Simulation summary

At the ωB97M-V//ωB97X-D3(BJ) level, the gas-phase ion-pair formation e⁻ + ZnMeCl → ZnMe⁺ + Cl⁻ + e⁻ (remark: not checked against measurements) shows a minimum energy thermochemically required for the reaction at 0 K of 8.37 eV. At the ωB97M-V/SMD//B3LYP-D4 level, the second intermediate in the aqueous cleavage of the Si-O bond of Si(OH)3-OSiF3 (a cluster model of SiO2) by water (helped by H3PO4) (3 further explicit waters, etchant at 1 mol/L, associative path; at this point: adduct) shows a Si-O Wiberg bond order (bond to the leaving group) of 0.50, an IAO atomic charge at the Si centre of 1.88 e and an IAO charge q(O) of the leaving atom of -1.03 e. According to r2SCAN with half a core hole, an O atom (neighbours In at 2.09 Å (which has 6 O), In at 2.12 Å (6 O), In at 2.18 Å (6 O), In at 2.31 Å (5 O)) in amorphous oxide of In and Ga in the atomic ratio 3:1 (melt-quench model no. 1, without defects, 1 eV smearing, energy calibration from the experimental ZnO peak position) (remark: such values missed their lab check; a learned potential made the glass) has a photon energy at which the O K-edge absorption cross section first reaches 0.25 Mb of 531.86 eV, an O K-edge XAS intensity-weighted average energy (IWAE, 528–548 eV) of 538.57 eV, an O K-edge XAS peak position (1st of 2 peaks) of 533.8 eV and an O K-edge absorption peak energy (2nd of 2 peaks) of 538.6 eV. According to r2SCAN molecular dynamics, the recoil ejection of F from the surface of surface obtained by adding 22.4 F atoms per nm² to the bare (100) face of TiN (fluorine at the very top of the slab, attached through 1 F–Ti bond, recoiling perpendicularly outward, 0 K, 0.71 nm² cell) (remark: not checked against measurements) has an estimated asymptotic outward kinetic energy of F for an initial recoil energy of 5.929 eV of 0.17 eV and an estimated asymptotic outward kinetic energy of F for an initial recoil energy of 7.745 eV of 2.15 eV. At the collision-limit rate theory on ωB97M-V//ωB97X-D3(BJ) level, the gas-phase ligand exchange Al(CH3CH(CH3)O)(CH3)2 + AlH3 → AlH(CH3CH(CH3)O)(CH3) + AlH2(CH3) (remark: not checked against measurements; no saddle was found, and the real rate may be far lower; the pair may be trapped as a complex) shows an upper-bound log₁₀[k∞(100 °C)/(cm³ molec⁻¹ s⁻¹)] of -9.5, an upper-bound log₁₀[k∞(200 °C)/(cm³ molec⁻¹ s⁻¹)] of -9.4, an upper-bound log₁₀[k∞(300 °C)/(cm³ molec⁻¹ s⁻¹)] of -9.4 and an upper-bound log₁₀[k∞(400 °C)/(cm³ molec⁻¹ s⁻¹)] of -9.3. At the r2SCAN with semicore states level, an O atom (bonded to 1 In and 2 Ga at 1.84 to 2.30 Å) in amorphous In-Ga oxide (In:Ga = 1:5) (defect-free, quenched sample 1) (remark: such values missed their lab check; a learned potential made the glass) shows a ¹⁷O C_Q of 4.42 MHz. At the DD-r2SCAN level, a nearest-neighbor V_Ge–F_i pair in zinc-blende GeSi (alloy with ordered site occupancy, spin-only moment 0 μ_B at charge state +1, 1 μ_B at charge state 0) (remark: the same atoms are lower as another defect; one charge is never the lowest (negative U); such barriers missed their lab check, and real ones can be far lower) shows a classical barrier for hole capture at charge state 0 (configuration-coordinate diagram) of 0.00 eV and a Marcus activation energy for hole capture by the defect in charge state 0 of 0.00 eV. At the RPBE//rev-vdW-DF2 level, the bond-breaking step that turns adsorbed HfHCl into adsorbed HfH plus chlorine adatom on Hf/N-terminated HfN(100) (remark: the program warned about an electronic state) shows a barrier height from the adsorbed reactant to the transition state of 1.09 eV. According to ωB97M-V//r2SCAN+rVV10 with a CCSD(T) cluster correction, the etch step (*N)SiF3 + *Si-F → *N-*Si + SiF4(g), where the two that stay were already bonded before the step (SiF4 leaving, with a neighbour's F; once the site has reacted with 2 HF) on Si3N4(0001) (beta phase) with surface concentrations of 6.0 × 10¹⁴ F/cm² and 6.0 × 10¹⁴ NH/cm² (surface unit cell of 1.50 nm²) (remark: not checked against measurements; the product is barely a minimum) has a surface reaction energy before product desorption of 2.74 eV. At the r2SCAN-D4//ωB97X-D3(BJ) level, the gas-phase dissociative electron attachment e⁻ + i-C3F7 → CF3CF + CF3⁻ (parent molecule: heptafluoroisopropyl radical) (remark: not checked against measurements) shows a minimum energy thermochemically required for the reaction at 0 K of 2.41 eV. According to HSE06 on r2SCAN geometries, an O atom (bonded to 1 Ga and 2 Zn; 2.63 Å from the defect) at an O vacancy holding one H (charge -1; as H on metal; the missing O was bonded to 3 Ga; nearest metals Ga at 1.6 Å, Ga at 1.8 Å, Ga at 2.1 Å, Ga at 3.4 Å and Ga at 3.6 Å) in amorphous In-Ga-Zn oxide (In:Ga:Zn = 1:3:2) (remark: such values missed their lab check; a learned potential made the glass; metals trap two of the electrons, and in HSE06 such forms are almost never as stable as charge +1) has a ¹⁷O C_Q of 5.79 MHz. According to B2GP-PLYP-D3(BJ)//ωB97X-D3(BJ), the gas-phase ion-pair formation e⁻ + TiCl(OMe)3 → TiCl(OMe)2⁺ + OCH3⁻ + e⁻ (remark: not checked against measurements) has a minimum energy thermochemically required for the reaction at 0 K of 9.81 eV. At the DD-PBE0 on HSE06 geometries level, Fe_Al in α-Al2O3 (#167) (charge -1, spin 2, about C1 symmetry, nucleus: Al with 6 O at 1.86 to 1.98 Å, 3.43 Å from the atom with the most spin) shows a ²⁷Al quadrupolar coupling constant of -4.34 MHz and a Voronoi spin population of the atom of 0.003 electrons. According to DFT-r2SCAN, a Ga atom (with a share of the trapped electrons; neighbours O at 1.91, 1.98, 2.00 and 2.13 Å; nearest metal Ga at 2.67 Å; 1.66 Å from the defect) at an O vacancy (charge 0; the missing O was bonded to 1 In and 2 Ga; nearest metals Ga at 1.3 Å, Ga at 1.7 Å, In at 2.5 Å, Ga at 3.1 Å and Ga at 3.4 Å) in amorphous 1:4:1 indium-gallium-zinc oxide (remark: not checked against measurements; a learned potential made the glass; with the core hole its sign may differ) has a Ga 1s XPS binding energy shift (initial-state approximation) referenced to the mean of all Ga sites in the defect-free film of 0.20 eV and a change in the atom's initial-state Ga 1s binding energy on introducing the defect of 0.23 eV. According to r2SCAN+rVV10, a wurtzite AlN(0001) film sandwiched between two Al(110) electrodes under short-circuit boundary conditions (8-cation-layer film, fcc Al electrodes strained to the film's lattice, monodomain, sharp interfaces) (remark: not checked against measurements) has a second in-plane principal strain ε2 of the electrode lattice-matched to the film (tension positive) of -4.7 % and a first principal strain ε1 of the electrode lattice-matched to the film (tension positive) of -2.7 %. According to DFT-r2SCAN, the 11 O atoms (those within 4 Å of the defect) at an O vacancy (charge 0; the missing O was bonded to 2 Ga and 2 Zn; nearest metals Ga at 1.5 Å, Zn at 1.8 Å, Zn at 1.9 Å, Ga at 2.4 Å and Zn at 3.5 Å) in a-InGaZnO4 cooled at a rate of 3 × 10¹² K/s (remark: not checked against measurements; a learned potential made the glass) has an initial-state ⟨EB(defect) − EB(no defect)⟩ for the O 1s level of the same atoms of -0.01 eV. According to rev-vdW-DF2, Al(CH2CHCH2)(C2H5)* → Al(CH2CHCH2)* + C2H5* on Al/Ir-terminated IrAl(110) has an aluminum-carbon distance in the activated complex (bond being broken) of 2.95 Å, an imaginary frequency of the transition state (magnitude, rigid slab) of 36 cm^-1, a net Bader charge of the adsorbate at the transition state of 0.64 e and a zero-point energy correction to the forward activation energy of -0.02 eV. At the HSE06+rVV10 on r2SCAN+rVV10 geometries level, one Cu atom on free-standing monolayer graphene with three missing atoms forming a trivacancy (remark: the same calculation in r2SCAN+rVV10 missed its lab check) shows an adsorption energy at the most stable site, relative to the isolated atom (positive = bound) of 5.08 eV and an energy of the lowest-energy site referenced to the adatom on the pristine sheet of -4.83 eV. According to CCSD(T)//PBE0-D3(BJ), the gas-phase reaction Pt(MeCp)Me3 + NH3 → Pt(MeCp)Me2(NH2) + CH4 (remark: not checked against measurements; the barrier from the reactants' complex may be much higher) has a one-step enthalpic barrier at 298 K, measured from the isolated reactants of 202.2 kJ/mol. At the r2SCAN+rVV10 level, one Kr atom in amorphous Si4O5N2 (at one cell's lowest site, centred 2.86 Å from the nearest atom of the undisturbed glass, closest contact Kr to O 2.96 Å) (remark: not checked against measurements; a learned potential made the glass) shows an energy of solution from the gas phase (negative if energetically favourable) of 0.03 eV and a zero-point correction to the dissolution energy of 0.01 eV. At the r2SCAN+rVV10//rev-vdW-DF2 level, Ru(tmm)(CO)3 adsorbed on Ru(0001) precovered with 7.5 NH per nm² (1.59 nm² cell, tmm: trimethylenemethane) (remark: the same calculation in rev-vdW-DF2 missed its lab check on clean surfaces) shows an E_ads (negative if bound) of -3.32 eV. According to HISS, H_i in polar orthorhombic HfO2 (#29) (total magnetic moment 1 μB for q = 0 and 0 μB for q = -1, metastable configuration at q = 0) (remark: one charge is never the lowest (negative U); such values missed their lab check) has a Franck–Condon shift dFC in charge state 0, from the geometry of charge state -1 of 2.03 eV, a Huang–Rhys factor in charge state 0, starting from the geometry of charge state -1 of 68, a ħω_eff, charge state q = 0, along the 0/-1 configuration coordinate of 27 meV, a Franck–Condon shift dFC in charge state -1, from the geometry of charge state 0 of 2.59 eV, a Huang–Rhys factor in charge state -1, starting from the geometry of charge state 0 of 76 and a ħω_eff, charge state q = -1, along the 0/-1 configuration coordinate of 32 meV. According to r2SCAN+rVV10, the reaction Ti-O + H2O → Ti-OH + H-O of one molecule with one Ti-O bond in glassy SrTiO3 (at one 1.96 Å bond picked for a low product, with the attacked Ti bonded to 5 O, and the leaving O to 2 Ti and 1 Sr at angles of 103° and 121° to the bond, at the transition state) (remark: a learned potential made the glass; other bonds change too; the attacked bond doesn't fully break) has an imaginary frequency ωi of the unstable mode in an otherwise rigid glass of 763 cm^-1, a separation between the Ti under attack and the departing O of 2.14 Å, an interatomic distance from the attacked Ti center to the O of the reacting molecule of 2.44 Å, a separation between the incoming molecule's O and the transferred H of 1.26 Å and a distance between the leaving-group oxygen and the transferring hydrogen of 1.20 Å. At the transition-state theory on r2SCAN+rVV10 level, the reaction C2H5O* → C2H4O + H* at a full inhibitor layer of ethanol (bound by EtOH → C2H5O* + ½ H2; 4.2 per nm²) on Pt(111) (clean surface) (1.67 nm² surface unit cell) (remark: this method missed its lab check on layers' densities and losses; other bonds change too) shows a log10 of the rate coefficient for desorption of the gaseous product in s⁻¹ at 250 °C of 10.2.